DFT results

PBEsol (partly with r2SCAN force constants) + T-matrix run on 4H-SiC (P63mc), Zr on Si's site, 4H polytype, quasi-cubic (k) Si site, neutral (remark: not checked against measurements; from a small supercell, whose images affect the defect strongly) finished: lowest resonant phonon-scattering frequency (sharp or broad, from the scattering phase shifts) = 4.0 THz
r2SCAN + T-matrix run on diamond cubic Si (Fd-3m, cubic), tungsten in an interstitial position (W_i), electrically neutral (remark: not checked against measurements) finished: lowest resonant phonon-scattering frequency (sharp or broad, from the scattering phase shifts) = 5.5 THz
HSE06 (partly with r2SCAN force constants) + T-matrix run on α-Al2O3 (R-3c, rhombohedral), copper in an interstitial position (Cu_i), net charge +1 e (remark: not checked against measurements; the defect's scattering is probably a little low; a charged defect's resonance can depend on the cell's size) finished: lowest resonant phonon-scattering frequency (sharp or broad, from the scattering phase shifts) = 2.3 THz
PBEsol (partly with r2SCAN force constants) + T-matrix run on C (Fd-3m), interstitial Li, charge -1 (remark: not checked against measurements; from a small supercell, whose images affect the defect strongly) finished: lowest resonant phonon-scattering frequency (sharp or broad, from the scattering phase shifts) = 16 THz
r2SCAN + T-matrix run on wurtzite GaN (P6_3mc, hexagonal), aluminum substituting for gallium (Al_Ga), electrically neutral (remark: not checked against measurements) finished: lowest resonant phonon-scattering frequency (sharp or broad, from the scattering phase shifts) = 7.5 THz
HSE06 (partly with r2SCAN force constants) + T-matrix run on wurtzite AlN (P63mc), interstitial Ni, charge +1, 1 unpaired electron (remark: not checked against measurements; the defect's scattering is probably a little low; a charged defect's resonance can depend on the cell's size; leaves out scattering by the defect's spin or reorientation) finished: lowest resonant phonon-scattering frequency (sharp or broad, from the scattering phase shifts) = 3.5 THz
r2SCAN + T-matrix run on ZnInGaO4 (R3m, rhombohedral), antimony substituting for gallium (Sb_Ga), modeled as ordered, charge state q = +2 (remark: not checked against measurements; the defect's scattering is probably a little low; a charged defect's resonance can depend on the cell's size; the real, disordered material conducts heat much less well) finished: lowest resonant phonon-scattering frequency (sharp or broad, from the scattering phase shifts) = 4.1 THz
r2SCAN + T-matrix run on wurtzite ZnO, molybdenum substituting for zinc (Mo_Zn), defect charge +3, spin magnetic moment 1 μB (remark: not checked against measurements; the defect's scattering is probably a little low; a charged defect's resonance can depend on the cell's size; leaves out scattering by the defect's spin or reorientation) finished: lowest resonant phonon-scattering frequency (sharp or broad, from the scattering phase shifts) = 1.8 THz